Computed values

HSE06 hybrid DFT run on dangling bond on an N atom bonded to two Si, near the Si3N4–Si(001) interface, 3.3 Å into the amorphous Si3N4 from interface 1, total charge 0, reaction: N-H + H′2 → N-H′ + HH′ (remark: one path at one site in one model; not checked against measurements) finished: initial state (IS) energy with the noninteracting neutral passivated defect and H2 gas molecule as the reference = 0.53 eV, transition state (TS) energy with the non-interacting neutral passivated defect and H2 gas molecule as the reference = 3.52 eV, energy of the reaction end point, taking the isolated charge-neutral passivated site plus H2(g) as zero = 0.28 eV
r2SCAN meta-GGA run on O-site vacancy in amorphous quaternary In–Ga–Zn–O, In:Ga:Zn = 1:3:2, site-averaged, EF at the CBM, relative to ½O2 (remark: a learned potential made the glass; not checked against measurements) finished: E_f (q = +2) = 3.89 eV, E_f (q = 0) = 3.81 eV
r2SCAN meta-GGA run on amorphous Ga-Zn mixed oxide with a molar Ga-to-Zn ratio of 1:2, Ga atom (neighbours O at 1.81, 1.84, 1.89 and 1.95 Å; nearest metal Zn at 2.79 Å; 4.02 Å from the defect) at an O vacancy holding one H (charge 0; as H on metal; the missing O was bonded to 1 Ga and 2 Zn; nearest metals Ga at 1.8 Å, Zn at 1.9 Å, Zn at 2.1 Å, Zn at 3.0 Å and Ga at 3.4 Å) (remark: not checked against measurements; a learned potential made the glass; this method's Ga and In couplings were 30 to 70% too small in two measured radicals; the isotropic part lacks core polarization; this form is never the stable one in HSE06) finished: ⁶⁹Ga isotropic hyperfine coupling constant = -25.8 MHz, smallest-magnitude principal value of the ⁶⁹Ga hyperfine tensor = -24.7 MHz, ⁶⁹Ga HFC tensor principal value of intermediate magnitude = -25.8 MHz, ⁶⁹Ga hyperfine coupling Azz (largest-magnitude principal value) = -26.9 MHz
RPBE ΔSCF on r²SCAN+rVV10 geometries run on clean Rh(111), O atom (bonded to C; one of 2 alike) of intact adsorbed CoCp(CO)2, adsorbate coverage of 1.01 per nm² (remark: not checked against measurements; at best metastable, as a reacted form is lower) finished: core-level O 1s binding-energy shift (relative to O bonded to C in gaseous CoCp(CO)2, after adding the adsorbate-free surface's work function) = -2.80 eV